Formula & Symmetry & System & Functional & Remark & Result \\
\hline
Y$_3$C$_2$Br (11$\bar{2}$0) surface & P$\bar{3}$m1 & slab thickness = 5.4 Å & DFT-LDA & - & mean nearest-neighbor separation 2.411 Å; slab thickness between the outermost nuclei 4.021 Å; shortest interatomic distance 2.219 Å \\
NbSiC$_2$ (11$\bar{2}$0) surface & R3m & slab thickness = 4.8 Å & GGA-PBEsol & - & mean nearest-neighbor separation 1.885 Å; slab thickness between the outermost nuclei 3.328 Å; shortest interatomic distance 1.816 Å \\
RhCo (11$\bar{2}$0) surface & P$\bar{6}$m2 & slab thickness = 8.0 Å & GGA-PBE & - & mean nearest-neighbor separation 2.485 Å; slab thickness between the outermost nuclei 6.649 Å; shortest interatomic distance 2.412 Å \\
Mo3TlTe3 & P63/m & (0001) surface, 4.6 Å film & GGA-PBE & - & mean nearest-neighbor separation 2.780 Å; slab thickness between the outermost nuclei 2.486 Å; shortest interatomic distance 2.590 Å \\
CdBe$_4$S$_3$Se$_2$ (11$\bar{2}$0) surface & R3m & slab thickness = 7.2 Å & r²SCAN & - & mean nearest-neighbor separation 2.119 Å; slab thickness between the outermost nuclei 6.675 Å; shortest interatomic distance 2.008 Å \\
MnCoNi$_2$ (110) surface & Pmmm & slab thickness = 6.2 Å & GGA-PBE & - & mean nearest-neighbor separation 2.460 Å; slab thickness between the outermost nuclei 4.508 Å; shortest interatomic distance 2.426 Å \\
alpha-tungsten diphosphide (100) surface & - & slab thickness = 3.7 Å & GGA-PBE & - & mean nearest-neighbor separation 2.438 Å; slab thickness between the outermost nuclei 1.929 Å; shortest interatomic distance 2.433 Å \\
In4AlGaAs6 & Cm & (010) surface, 12.6 Å film & r²SCAN & - & mean nearest-neighbor separation 2.523 Å; slab thickness between the outermost nuclei 10.85 Å; shortest interatomic distance 2.459 Å \\
Fe$_2$CoNi (110) surface & P4/mmm & slab thickness = 8.2 Å & GGA-PBE & - & mean nearest-neighbor separation 2.406 Å; slab thickness between the outermost nuclei 6.361 Å; shortest interatomic distance 2.381 Å \\
MnCoSi (010) surface & Pnma & slab thickness = 5.3 Å & DFT-LDA & - & mean nearest-neighbor separation 2.269 Å; slab thickness between the outermost nuclei 3.828 Å; shortest interatomic distance 2.178 Å \\
marcasite-type iron diselenide (010) surface & - & slab thickness = 8.7 Å & r²SCAN & doubtful & mean nearest-neighbor separation 2.318 Å; slab thickness between the outermost nuclei 7.305 Å; shortest interatomic distance 2.256 Å \\
ScSbSeTe$_2$ & R3m & 2D form, number of layers: 1 & r²SCAN+D3(BJ) & - & mean nearest-neighbor separation 2.852 Å; distance between the outermost atomic planes 6.959 Å; lattice parameter along the a axis 4.120 Å \\